DFT results

PBEsol predicts that Si: silicon with 3 Cu added and 1 Si removed, in charge state +1, structure 593d1e has an energy referenced to the starting point of -1.20 eV.